gas-phase reaction FeCpCl(CO)2 → FeCl(CO)2 + Cp by PBE0-D3(BJ) → minimum Fe-C distance to the leaving ligand in the reactant 2.074 angstrom, upper end of the range of Fe–C distances to the leaving ligand in the optimized reactant structure 2.111 angstrom, Wiberg-Mayer bond order to the leaving group (total) 1.36, net charge on the dissociating ligand in the undissociated reactant from Bader analysis -0.12 e, unrelaxed electronic dissociation energy 411 kJ/mol
gas-phase reaction Fe(allyl)2 → Fe(allyl) + allyl by PBE0-D3(BJ) → minimum Fe-C distance to the leaving ligand in the reactant 2.005 angstrom, upper end of the range of Fe–C distances to the leaving ligand in the optimized reactant structure 2.049 angstrom, Wiberg-Mayer bond order to the leaving group (total) 1.17, net charge on the dissociating ligand in the undissociated reactant from Bader analysis -0.44 e, unrelaxed electronic dissociation energy 379 kJ/mol
gas-phase reaction FeCp(SiH3)(CO)2 → Fe(SiH3)(CO)2 + Cp by PBE0-D3(BJ) → minimum Fe-C distance to the leaving ligand in the reactant 2.078 angstrom, upper end of the range of Fe–C distances to the leaving ligand in the optimized reactant structure 2.087 angstrom, Wiberg-Mayer bond order to the leaving group (total) 1.25, net charge on the dissociating ligand in the undissociated reactant from Bader analysis -0.19 e, unrelaxed electronic dissociation energy 525 kJ/mol